[transition-state theory on optB88-vdW//r²SCAN+rVV10] amorphous Si3N4 with 4.3 NH2 and 4.3 NH per nm², reaction [C4H7O2]* + MoCl5 → Cl* + [C4H7O2]MoCl4 at a full inhibitor layer of butanoic acid (bound by nPrCOOH + NH2* → C4H7O2* + NH3; 4.3 per nm²), less one molecule per cell,, 1.16 nm² cell, gas at 10 Pa (remark: not checked against measurements; an unconfirmed saddle; its edge-sharing tetrahedra may be unusually reactive; one patch of a glass that a learned potential made; the slab has a lower form; with estimated vibrations): base-10 logarithm of the unimolecular rate constant from the adsorbed state in s⁻¹ at 400 °C = -3.0
[transition-state theory on ωB97M-V//r²SCAN+rVV10] amorphous SiO2 with 4.1 OH per 100 Å² of surface, reaction O-H* + HfCp2Me2 → O-Hf(C5H5)2Me* + CH4 (HfCp2Me2 = bis(cyclopentadienyl)dimethylhafnium) at a full inhibitor layer of butylphosphonic acid (bound by BuPO3H2 + OH* → PC4H10O3* + H2O; 3.4 per nm²), less one molecule per cell,, 1.45 nm² cell, gas at 10 Pa (remark: not checked against measurements; a higher saddle may lie on the way; one patch of a glass that a learned potential made; the slab has a lower form; with estimated vibrations): base-10 logarithm of the unimolecular rate constant from the adsorbed state in s⁻¹ at 250 °C = 2.2
[transition-state theory on rev-vdW-DF2//r²SCAN+rVV10] clean (0001) surface of ruthenium, reaction [C5H14NSi]* + SiH(NMe2)3 → NMe2* + [C5H14NSi]SiH(NMe2)2* (SiH(NMe2)3 = tris(dimethylamino)silane) at a full inhibitor layer of (dimethylamino)trimethylsilane (bound by SiMe3(NMe2) → SiC5H14N* + ½ H2; 1.9 per nm²), 1.57 nm² cell, gas at 10 Pa (remark: not checked against measurements; from a constrained structure, not a true saddle; with estimated vibrations): base-10 logarithm of the unimolecular rate constant from the adsorbed state in s⁻¹ at 250 °C = -31.3
[transition-state theory on optB88-vdW//r²SCAN+rVV10] amorphous Al2O3 with 7.2 OH per 100 Å² of surface, reaction [C2H3O2]* + WF6 → F* + [C2H3O2]WF5* at a full inhibitor layer of acetic acid (bound by AcOH + OH* → C2H3O2* + H2O; 5.4 per nm²), less one molecule per cell,, 1.11 nm² cell, gas at 10 Pa (remark: not checked against measurements; one patch of a glass that a learned potential made; the reference layer relaxed to a lower form; the slab has a lower form; with estimated vibrations): base-10 logarithm of the unimolecular rate constant from the adsorbed state in s⁻¹ at 400 °C = 5.4